Computed values

crystal & symmetry & system & experiment & method & remark & me* [mₑ] \\
\hline
Al1 Ga2 P3 & P6₃mc, #186 & - & - & GGA-PBEsol & - & 0.33 \\
stishovite (SiO2) & P42/mnm & +2.25% shear strain between [001] and [110] & SiO2 (amorphous): electron mass = 0.5 m_e (film, tunnelling effective mass, thermally grown thin oxide, Fowler-Nordheim tunnelling) & LDA & - & 0.46 \\
Ge1 Sc2 Te4 & - & isolated sheet & - & GGA-PBEsol & - & 1.35 \\
Al1 In1 O6 Sc2 & R3, #146 & +0.5% biaxial strain in the (0001) plane & - & GGA-PBE & - & 0.49 \\
BaSr2Hf3O9 & P4/mmm & - & - & optB88-vdW & - & 0.46 \\
PbSrTi2O6 & P4/mmm & at 10 GPa & - & r²SCAN & doubtful & 0.63 \\
inverse spinel Mg₂SnO₄ & Imma, #74 & +3% shear strain between [010] and [001] & - & GGA-PBE & - & 0.30 \\
Ba1 O6 Sr1 Ti2 & Pm, #6 & +1.6% biaxial strain in the (100) plane & - & GGA-PBE & - & 0.61 \\
Cd4 Pb1 S4 Se1 & I4̄m2, #119 & - & - & PBE+D3 & - & 0.20 \\
Cl1 Cu3 S3 Te1 & R3m, #160 & -2.4% biaxial strain in the (10-10) plane & - & LAK & - & 0.83 \\
Ge2 Hf1 O8 Ti1 & C2/m, #12 & +2% biaxial strain in the (010) plane, other dimensions held & - & r²SCAN & - & 0.51 \\
Al3 O6 Sc1 & R3, #146 & - & - & GGA-PBEsol & - & 2.42 \\
Al2 Ga1 N4 Sc1 & Pm, #6 & +1.8% shear strain between [001] and [010] & - & GGA-PBE & - & 0.31 \\
tetragonal perovskite PbTiO₃ & - & -3.6% biaxial strain in the (110) plane & - & vdW-DF-cx & - & 0.75 \\
Al2 Ga4 P3 Sb3 & P4̄m2, #115 & +2.4% uniaxial strain along [110] & - & GGA-PBE & doubtful: the gap is so narrow that the bands may be inverted & 0.05 \\
CdGa₂O₄ spinel & - & - & - & LDA & - & 0.17 \\